compound & system & functional & remark & median energy of its other sites above the most stable [eV] \\
\hline
one argon atom introduced into the amorphous WN structure & avg. across cells & r²SCAN on a learned potential's geometries & a learned potential made the glass; too high, as those sites weren't relaxed in DFT & 5.15 \\
one helium atom introduced into the amorphous Ti$_{35}$Al$_{15}$N$_{50}$ structure & avg. across cells & r²SCAN on a learned potential's geometries & a learned potential made the glass; too high, as those sites weren't relaxed in DFT & 1.77 \\
one bromine atom introduced into the amorphous Ti$_{37}$Al$_{27}$C$_{36}$ structure & avg. across cells & r²SCAN on a learned potential's geometries & a learned potential made the glass; too high, as those sites weren't relaxed in DFT & 3.05 \\
one oxygen atom introduced into the amorphous Pd$_{80}$Si$_{20}$ structure & avg. across cells & r²SCAN on a learned potential's geometries & a learned potential made the glass; too high, as those sites weren't relaxed in DFT & 0.93 \\